With DFT (r2SCAN), we obtain for Zn substituting for Sn in Heusler TiCo2Sn in Fm-3m (1 in 8) a unit-cell edge length a of 6.027 Å, a ⟨d_NN⟩ (dopant site, 8-fold coordination) of 2.567 Å and a ΔV/V (per-atom volumes) of -1.591 %.

With BLYP, we obtain for the (010) surface of Ga3As2Sb in Cc (10.7 Å film) an E_vac − E_CBM of 3.51 eV.

Calculations on the (11-20) surface plane of rhombohedral ordered Sr0.5Ca0.5F2 in R-3m (thickness t = 4.0 Å) with DFT (PBEsol) yield a surface energy of 0.50 J m-2.

Calculations on the (10-10) surface plane of hexagonal MnBi in P63/mmc (thickness t = 3.7 Å) with DFT (r2SCAN) (remark: doubtful) yield an electron work function of 4.22 eV.

With SevenNet-l3i5 (machine-learned potential), we obtain for trigonal Ge2ScGaTe5 in P3m1 (remark: doubtful: it includes the strain energy of another functional's geometry) a formation energy per atom of -0.42 eV atom⁻¹.

With DFT (PBEsol), we obtain for the (001) surface plane of orthorhombic Ta2NbSi6 in C222 (thickness t = 19.7 Å) an average nearest-neighbor distance ⟨d_NN⟩ of 2.571 Å, a film thickness (nucleus to nucleus) of 17.66 Å and a minimum nearest-neighbour distance of 2.527 Å.

With PBE+D3(BJ), we obtain for a neutral Hf interstitial in HfSSe in Pm (24-atom cell) a largest host-atom relaxation distance of 0.177 Å.

Calculations on Hf2ZrCN2 in P-3m1 with DFT (PBEsol) yield an electronic density of states near the Fermi level (within about 0.2 eV) of 0.276 states/eV per atom.